First-principles data

Calculations on tetragonal Rb₂HgO₂(001) deposited on tetragonal BaTiO₃(100) with r²SCAN+rVV10 yield an ideal work of separation of 1.63 J m-2, a minimum interfacial distance of 2.13 angstrom and an interfacial dipole of -4.87 eV. With r²SCAN+rVV10, we obtain for Fm-3m Al(110) on Fm-3m Na2Se(110), fit 3 (remark: this method failed a lab check: work of separation) an ideal work of separation of 0.650 J m-2.